{"formula": "wurtzite gallium nitride", "sg": "P6_3mc, #186", "case": "Ta interstitial defect", "xc": "r²SCAN", "remark": "the spin is unsure; a lower state may be missing", "unpaired electron number in the q = +5 state": 0.0, "unpaired electron number in the q = +1 state": 2, "on-site magnetic moment of Ta in the +1 charge state, integrated over the PAW sphere [μ_B]": 0.95}
{"formula": "bare Ru(0001)", "case": "reaction [C4H9S]* + Hf(OtBu)4 → OtBu* + [C4H9S]Hf(OtBu)3 (Hf(OtBu)4 = tetrakis(tert-butoxo)hafnium) at a full inhibitor layer of butanethiol (bound by BuSH → C4H9S* + ½ H2; 5.7 per nm²), 1.57 nm² cell", "xc": "rev-vdW-DF2//r²SCAN+rVV10", "remark": "not checked against measurements; a surface atom is drawn up, over an unknown barrier; an inhibitor lifts off the surface, over an unknown barrier; from a constrained structure, not a true saddle", "ΔE‡ relative to the separated reactants [eV]": 7.83, "surface reaction barrier starting from the adsorbed state [eV]": 8.49}
{"formula": "gaseous n-Si4H10", "case": "name: tetrasilane", "xc": "binary-encounter-Bethe (BEB) theory on Hartree-Fock orbitals with an ωB97M-V threshold", "remark": "not checked against measurements", "electron-impact ionisation rate coefficient for Maxwellian electrons at kT = 2 eV [m³/s]": 4.6e-16, "electron-impact ionisation rate coefficient for Maxwellian electrons at kT = 3 eV [m³/s]": 3.9e-15, "electron-impact ionisation rate coefficient for Maxwellian electrons at kT = 5 eV [m³/s]": 2.6e-14, "electron-impact ionisation rate coefficient for Maxwellian electrons at kT = 10 eV [m³/s]": 1.3e-13}
{"formula": "surface decomposition of CH3NHCH2* to CH3NHCH* + H* on the Si termination of CoSi2(111)", "xc": "harmonic transition-state theory on rev-vdW-DF2", "remark": "this method missed its lab check on barriers", "decadic logarithm of the forward rate coefficient in s⁻¹ at 200 °C": 9.3, "decadic logarithm of the forward rate coefficient in s⁻¹ at 300 °C": 10.1, "decadic logarithm of the forward rate coefficient in s⁻¹ at 400 °C": 10.7, "log10 kb (s⁻¹ per site, unit coverages) at 300 °C": 10.2}
{"formula": "clean β-Si3N4(0001) surface", "case": "S atom (in C2H5S; bonded to C, and to N and Si of the surface) of reacted EtSH (split into C2H5S (on N and Si) and H (on Si)), surface coverage 0.67 nm⁻²", "xc": "r²SCAN ΔSCF on r²SCAN+rVV10 geometries", "remark": "not checked against measurements; the surface is metastable, as it has a lower form; other products may be lower", "S 2p3/2 BE shift from S bonded to H and C in ethyl mercaptan vapor [eV]": 1.37, "initial-state part of the S 2p3/2 shift (relative to S bonded to H and C in gaseous EtSH) [eV]": 3.41, "final-state (screening) part of the S 2p3/2 shift (relative to S bonded to H and C in gaseous EtSH) [eV]": -2.04}
{"formula": "MoOCl4 on α-cristobalite SiO2(101) with 2.4 trimethylsiloxy and 2.4 OH groups per nm²", "case": "molecularly adsorbed at 0.61 per nm²", "xc": "RPA@PBEsol//r²SCAN+rVV10", "remark": "not checked against measurements; one of several forms of this termination", "adsorption energy, defined as E(adsorbate/surface) − E(surface) − E(free adsorbate) [eV]": -0.39}
{"formula": "gaseous (bis(trimethylsilyl)amido)diethylindium (InEt2(hmds))", "case": "C atom (bonded to 3 H and Si; C-Si 1.89 Å; one of 2 alike), gas phase, single molecule", "xc": "PBEsol ΔSCF on r²SCAN+rVV10 geometries", "remark": "its lab check passed, but lacked some of these elements", "C 1s binding energy (referenced to the vacuum level, calibrated to one measured line) [eV]": 289.67, "C 1s BE shift from C with 4 bonded H neighbors in CH4 vapor [eV]": -1.17}
{"formula": "Cl on O's site in amorphous In-Ga oxide (In:Ga = 1:1)", "case": "at an O site originally bonded to Ga at 1.84 Å, Ga at 1.84 Å, In at 2.18 Å", "xc": "HISS", "remark": "a learned potential made the glass; not checked against measurements; one site in one model", "ΔE for filling V_O with ½Cl2 (q = 0 → +1, EF = E_CBM, negative if favorable) [eV]": -1.87, "ΔE for filling V_O with ½Cl2 (q = +2 → +1, EF = E_CBM, negative if favorable) [eV]": -1.94}
{"formula": "Br in place of one Ni atom 4.0 Å below the ferromagnetic Ni(111) surface", "xc": "r²SCAN+rVV10 on rescaled rev-vdW-DF2 geometries", "remark": "the same calculation in rev-vdW-DF2 missed its lab check on pure metals", "substitution energy with Br referenced to HBr(g) − ½ H2(g) and Ni to ferromagnetic bulk Ni [eV]": 3.12}
{"formula": "gas-phase reaction HN(CH3)2 → CH3NCH2 + H2", "xc": "RPBE//PBE0-D3(BJ)", "remark": "the same calculation in ωB97M-V missed its lab check on main-group barriers", "single-step activation enthalpy at 298 K [kJ/mol]": 381.2}
{"formula": "BCl3 adsorbed on hydroxylated monoclinic HfO2(-111), with 2.3 terminal OH, 2.3 bridging OH and 2.3 H2O per nm²", "case": "molecularly adsorbed at 0.76 per nm²", "xc": "r²SCAN+rVV10", "remark": "partly dissociated, with a bond stretched by over 18%; a bond of the surface opens", "shortest bond from adsorbate Cl to surface Hf [angstrom]": 2.71, "shortest bond from adsorbate B to surface O [angstrom]": 1.36, "shortest donor-H-to-acceptor distance in O-H···Cl hydrogen bonds from the surface [angstrom]": 2.23, "largest change in boron-chlorine bond length on adsorption [angstrom]": 0.323}
{"formula": "organosilicate glass (SiCOH) with CH3/Si = 2/3 (Si27C18O45H54 model)", "case": "one CO molecule, single-cell bottleneck, center-to-nearest-atom distance 1.86 Å in the pristine glass, closest approach 2.44 Å between C and H", "xc": "transition-state theory on r²SCAN+rVV10", "remark": "not checked against measurements; the glass is a bond-switching model; uncertain by an order of magnitude or more; a real film may be far more permeable", "log₁₀ gas permeability in mol·m/(m²·s·Pa), that cell, dilute limit, 25 °C": -17.8, "log₁₀ gas permeability in mol·m/(m²·s·Pa), that cell, dilute limit, 200 °C": -16.6, "log₁₀ gas permeability in mol·m/(m²·s·Pa), that cell, dilute limit, 400 °C": -16.0}
{"formula": "gas-phase reaction Ru(MeCp)(dmpd) → Ru(dmpd) + MeCp", "case": "dmpd: 2,4-dimethylpentadienyl", "xc": "CCSD(T)//PBE0-D3(BJ)", "remark": "not checked against measurements", "bond strength as the dissociation enthalpy at T = 298 K [kJ/mol]": 552.1}
{"formula": "wurtzite-type AlN with lutetium substituted on 8.33% of the cation sites", "case": "(0001) film, -1% biaxial strain, one Al44Lu4N48 SQS", "xc": "GGA-PBEsol", "remark": "not checked against measurements", "ε⊥(0) relative to c at fixed strain": 8.56, "ε33^S (static)": 10.30}
{"formula": "SiH2Cl2 on hydroxylated β-Ga2O3(010) with 5.8 nm⁻² terminal and 5.8 nm⁻² bridging OH", "case": "coverage 0.73 per nm², reacted: split into SiH2Cl (on O) and Cl (on Ga), 1 Si-Cl bond opened", "xc": "RPBE-D3//r²SCAN+rVV10", "remark": "not checked against measurements; other products may be lower", "reactive adsorption energy from the gas (negative if exothermic) [eV]": -1.36}
{"formula": "VAl3", "sg": "I4/mmm", "case": "cleavage on the (001) plane, D022 structure, cut between atomic planes 2.06 Å apart, with Al outermost on one side and V and Al on the other", "xc": "r²SCAN", "remark": "r2SCAN probably overstates the clean faces' magnetism", "max. atomic magnetic moment (rigid opening displacement δ = 0.45 Å) [μ_B]": 0.46, "max. atomic magnetic moment (rigid opening displacement δ = 0.6 Å) [μ_B]": 0.62, "max. atomic magnetic moment (rigid opening displacement δ = 0.64 Å) [μ_B]": 0.66, "max. atomic magnetic moment (rigid opening displacement δ = 0.8 Å) [μ_B]": 0.80, "max. atomic magnetic moment (rigid opening displacement δ = 1.05 Å) [μ_B]": 1.02, "max. atomic magnetic moment (rigid opening displacement δ = 1.4 Å) [μ_B]": 1.21}
{"formula": "bare (111)-oriented rhodium surface", "case": "Zn atom (in C2H5Zn; bonded to C, and to 3 Rh of the surface) of reacted ZnEt2 (split into C2H5Zn (on Rh) and C2H5 (on Rh)), surface coverage 1.01 nm⁻²", "xc": "PBEsol ΔSCF on r²SCAN+rVV10 geometries", "remark": "its lab check passed, but had no case like this; its calibration, in a metal, may not carry over; other products may be lower", "Zn 2p3/2 BE (vs. EF, one-point calibration to experiment) [eV]": 1020.75}
{"formula": "the gas-phase dissociative ionization e⁻ + C2HF5 → C2F5 + H⁺ + 2 e⁻", "case": "parent molecule: pentafluoroethane", "xc": "CCSD(T)//ωB97X-D3(BJ)", "thermochemical reaction threshold ΔE(0 K) [eV]": 18.01}
{"formula": "isolated Fe⁰–Rh⁰ atom pair", "case": "best candidate found for the electronic ground state", "xc": "scalar-relativistic r²SCAN", "ΔE from the lowest to the next-lowest electronic configuration found at R = 0.35 Å [eV]": 0.69, "ΔE from the lowest to the next-lowest electronic configuration found at R = 0.6 Å [eV]": 0.16, "ΔE from the lowest to the next-lowest electronic configuration found at R = 0.7 Å [eV]": 0.42, "ΔE from the lowest to the next-lowest electronic configuration found at R = 0.8 Å [eV]": 0.42, "ΔE from the lowest to the next-lowest electronic configuration found at R = 0.9 Å [eV]": 0.07, "ΔE from the lowest to the next-lowest electronic configuration found at R = 1 Å [eV]": 0.12}
{"formula": "Ti (titanium)", "sg": "P6_3/mmc, #194", "case": "bound vacancy–fluorine pair, vacancies in thermal equilibrium, HF and H2 partial pressures of 1 bar each, neglecting compound formation", "xc": "RPBE on rescaled r²SCAN geometries", "remark": "not checked against measurements", "log10 of the fluorine solubility (atoms per host atom) at 100 °C": -16.9, "log10 of the fluorine solubility (atoms per host atom) at 400 °C": -11.0, "log10 of the fluorine solubility (atoms per host atom) at 800 °C": -8.2}
{"formula": "SiHCl3 on 1 ML H-capped Si(111) (one H atop each top Si)", "case": "molecularly adsorbed at 0.87 per nm²", "xc": "r²SCAN+rVV10", "closest nonbonded contact between adsorbate Cl and surface H [angstrom]": 3.13, "largest change in silicon-chlorine bond length on adsorption [angstrom]": 0.001, "largest change in silicon-hydrogen bond length on adsorption [angstrom]": 0.000}
{"formula": "superlattice of alternating (111) layers of perovskite SrTiO3 and SrZrO3", "case": "space group P21/c, 1 then 1 cation planes repeated, stress-free, pseudocubic axes c ≥ b ≥ a", "xc": "GGA-PBEsol", "remark": "the same calculation in r2SCAN+rVV10 missed its lab check; omits the quantum motion that keeps real SrTiO3 non-polar", "soft phonon frequency for polarization along a [cm^-1]": 126, "soft-mode frequency along the b axis [cm^-1]": 106, "frequency of the soft mode polarized along c [cm^-1]": 106, "soft-mode fraction of the ionic dielectric constant along a": 0.43, "Δε_soft/ε_ion along b": 0.12, "soft-mode fraction of the ionic dielectric constant along c": 0.12}
{"formula": "gas-phase reaction Al(dmap)Cl2 → Al(CH3)Cl2 + CH3N(CH3)CH2CHO", "case": "dmap: 1-dimethylamino-2-propoxide", "xc": "transition-state theory on CCSD(T)//PBE0-D3(BJ) with Lindemann falloff", "remark": "the same calculation in ωB97M-V missed its lab check on main-group rates; the saddle lies below the separated products", "lg(k/s⁻¹) at 300 °C in 100 Pa of N2": -13.8}
{"formula": "MoP (molybdenum phosphide)", "sg": "P-6m2, #187", "case": "Cu diffusion by exchange with a vacancy, replacing phosphorus, paired with a vacancy on the P sublattice, rich limits from elemental solids or vacancy formation energy falling to zero, secondary compounds ignored", "xc": "RPBE on r²SCAN geometries", "remark": "the same calculation in r2SCAN missed its lab check; diffusion in real samples may be far faster", "activation energy of diffusion with equilibrium vacancies, Mo-rich [eV]": 3.35, "activation energy of diffusion with equilibrium vacancies, P-rich [eV]": 4.60}